Simulation summary

α-cristobalite SiO2(101) (4.9 single silanols per nm²) with adsorbed HfI4, molecular adsorbate, areal density 0.61 nm⁻² by rev-vdW-DF2//r²SCAN+rVV10 (remark: the same calculation in r2SCAN+rVV10 missed its lab check) -> adsorption energy E_ads (negative = exothermic) -0.86 eV
HfF4 adsorbed on bare Ru(0001), coverage 0.99 per nm², intact by rev-vdW-DF2 (remark: the same calculation in r2SCAN+rVV10 missed its lab check) -> adsorption energy E_ads (negative = exothermic) -0.94 eV
SiCl4 on fluorinated monoclinic HfO2(-111) with 18.3 F/nm², molecular adsorbate, areal density 0.76 nm⁻² by RPA+rSE@PBEsol//r²SCAN+rVV10 (remark: not checked against measurements; the surface is metastable, as it has a lower form) -> adsorption energy E_ads (negative = exothermic) -0.42 eV
Cl(ads) on Mo(110) predosed with I to 6.2 atoms per nm², 1.12 nm² of surface per periodic cell by rev-vdW-DF2 (remark: this method missed its lab check on clean surfaces) -> E_ads (negative if bound) -3.91 eV, coverage-induced change in adsorption energy from the clean surface (positive if weaker) 0.51 eV